Simulation summary

[r2SCAN] Cu2Au2Zn7 (C2/m): resistivity times mean free path along worst axis = 14.3 ×10⁻¹⁶ Ω m²
[r2SCAN+rVV10] monoclinic Sc4Te4Se (C2/m): resistivity times mean free path along worst axis = 40.4 ×10⁻¹⁶ Ω m²
[r2SCAN] orthorhombic Au14SnGe (Amm2): resistivity times mean free path along worst axis = 14.0 ×10⁻¹⁶ Ω m²
[r2SCAN] orthorhombic Ca2GaAl (Cmcm): resistivity times mean free path along worst axis = 26.4 ×10⁻¹⁶ Ω m²
[r2SCAN] Zr13Ti2 (P-1): resistivity times mean free path along worst axis = 20.1 ×10⁻¹⁶ Ω m²
[r2SCAN] monoclinic Hf4C2N (C2/m): resistivity times mean free path along worst axis = 22.0 ×10⁻¹⁶ Ω m²
[r2SCAN] monoclinic CaLa3Ni (C2/m): resistivity times mean free path along worst axis = 58.6 ×10⁻¹⁶ Ω m², spin polarisation of current = 9 %
[r2SCAN] Rh5Zn2GaB2 (P4/mbm): resistivity times mean free path along worst axis = 29.7 ×10⁻¹⁶ Ω m²
[r2SCAN] monoclinic Ba3Au8Ga3 (C2/m): resistivity times mean free path along worst axis = 33.4 ×10⁻¹⁶ Ω m²
[r2SCAN] trigonal V5S6 (P-31c): resistivity times mean free path along worst axis = 110 ×10⁻¹⁶ Ω m², spin polarisation of current = 99 %
[r2SCAN] monoclinic Hf2GaGe (P2_1/m): resistivity times mean free path along worst axis = 32.6 ×10⁻¹⁶ Ω m²
[r2SCAN] hP16-WB3 (P6_3/mmc): resistivity times mean free path along worst axis = 53.3 ×10⁻¹⁶ Ω m²
[r2SCAN] rhombohedral Pd12PtCu6 (R-3): resistivity times mean free path along worst axis = 15.0 ×10⁻¹⁶ Ω m²
[r2SCAN] tetragonal CrNi4 (I4/m): resistivity times mean free path along worst axis = 10.5 ×10⁻¹⁶ Ω m²
[r2SCAN] MnFe6Ga (P-6m2): resistivity times mean free path along worst axis = 21.7 ×10⁻¹⁶ Ω m², spin polarisation of current = 50 %
[r2SCAN] hexagonal La3PtCu2In3 (P-62m): resistivity times mean free path along worst axis = 29.6 ×10⁻¹⁶ Ω m²
[r2SCAN] monoclinic Sc2Ni2Si (C2/c): resistivity times mean free path along worst axis = 27.9 ×10⁻¹⁶ Ω m²
[r2SCAN] monoclinic La3Pt2Ge4 (C2/m): resistivity times mean free path along worst axis = 38.2 ×10⁻¹⁶ Ω m²
[r2SCAN] monoclinic Ba8In2Bi (C2/m): resistivity times mean free path along worst axis = 113 ×10⁻¹⁶ Ω m², spin polarisation of current = 82 %
[r2SCAN] NbPt8 (I4/mmm): resistivity times mean free path along worst axis = 8.54 ×10⁻¹⁶ Ω m²
[r2SCAN] orthorhombic La4Cu3Ag (Pmm2): resistivity times mean free path along worst axis = 27.3 ×10⁻¹⁶ Ω m², spin polarisation of current = 3 %
[r2SCAN] tetragonal ScMg4 (I4/mmm): resistivity times mean free path along worst axis = 17.8 ×10⁻¹⁶ Ω m²
[r2SCAN] rhombohedral Ca2Ni15Cu2 (R-3m): resistivity times mean free path along worst axis = 14.3 ×10⁻¹⁶ Ω m², spin polarisation of current = 54 %
[r2SCAN] tetragonal Zr2CoNi3Si4 (P-4m2): resistivity times mean free path along worst axis = 27.0 ×10⁻¹⁶ Ω m²